Task: estimate the r²SCAN+rVV10 result for a single molybdenum adatom supported on monolayer ZrS2 in the 1T phase (remark: this method missed its lab check on metal adatoms).
Answer: ΔE_ads from the free atom (negative = exothermic) -3.575 eV

Task: estimate the PBEsol result for an isolated Os adatom on Au(111) (remark: the same calculation in r2SCAN+rVV10 missed its lab check on metal adatoms).
Answer: ΔE_ads from the free atom (negative = exothermic) -4.051 eV

Q: What does r²SCAN+rVV10 give for an isolated Sb adatom on Pt(111) (remark: not checked against measurements; the program warned about an electronic state)?
A: The ΔE_ads from the free atom (negative = exothermic) is -5.038 eV.

Q: What does r²SCAN+rVV10 give for an isolated Pb adatom on Ru(0001) (remark: this method missed its lab check on metal adatoms)?
A: The ΔE_ads from the free atom (negative = exothermic) is -4.344 eV.

Q: What does PBEsol give for an isolated Mn adatom on Cu(111) under 1.5% biaxial compressive strain (remark: the same calculation in r2SCAN+rVV10 missed its lab check on metal adatoms)?
A: The ΔE_ads from the free atom (negative = exothermic) is -2.814 eV.

Q: What does rev-vdW-DF2 give for Ti adatom on monolayer WSe2, biaxial tensile strain ε = 3%, single-adatom limit (remark: the same calculation in r2SCAN+rVV10 missed its lab check on metal adatoms; a closer site of lower spin may have been missed)?
A: The ΔE_ads from the free atom (negative = exothermic) is -1.911 eV.

Q: What does HSE06+D3(BJ)//r²SCAN+rVV10 give for an isolated Y adatom on clean anatase TiO2(101) (remark: the same calculation in r2SCAN+rVV10 missed its lab check on metal adatoms; the adatom is metastable, as it's lower once it enters or rearranges the surface; the program warned about an electronic state)?
A: The ΔE_ads from the free atom (negative = exothermic) is -5.411 eV.

Task: estimate the r²SCAN+rVV10 result for a single Ni atom adsorbed on the Ag(111) surface at a biaxial tensile strain of 3% (remark: this method missed its lab check on metal adatoms).
Answer: ΔE_ads from the free atom (negative = exothermic) -2.631 eV

Q: What does PBEsol give for a single Mg adatom on Si(100)-(2×1), with one OH and one H on each dimer, and every OH on the same side of the row (remark: the same calculation in r2SCAN+rVV10 missed its lab check on metal adatoms; the adatom is only metastable, as it can react with the surface)?
A: The ΔE_ads from the free atom (negative = exothermic) is -0.991 eV.

Q: What does rev-vdW-DF2 give for a single Y adatom on TiN(111) with 1 ML of O occupying the sites of the next N layer (remark: the same calculation in r2SCAN+rVV10 missed its lab check on metal adatoms; an idealized termination)?
A: The ΔE_ads from the free atom (negative = exothermic) is -6.421 eV.

Q: What does r²SCAN+rVV10 give for an isolated Fe adatom on W(211) (remark: this method missed its lab check on metal adatoms; the program warned about an electronic state; the slab's magnetism may be an artefact)?
A: The ΔE_ads from the free atom (negative = exothermic) is -4.909 eV.

Task: estimate the PBEsol result for an isolated Pb adatom on Al(111) (remark: the same calculation in r2SCAN+rVV10 missed its lab check on metal adatoms).
Answer: ΔE_ads from the free atom (negative = exothermic) -3.230 eV

Task: estimate the RPBE result for a single Pt adatom on bare RuAl(110) (remark: the same calculation in r2SCAN+rVV10 missed its lab check on metal adatoms).
Answer: ΔE_ads from the free atom (negative = exothermic) -4.857 eV

Task: estimate the rev-vdW-DF2 result for a single Ni adatom on bare TiC(100) (remark: the same calculation in r2SCAN+rVV10 missed its lab check on metal adatoms; the program warned about an electronic state).
Answer: ΔE_ads from the free atom (negative = exothermic) -3.563 eV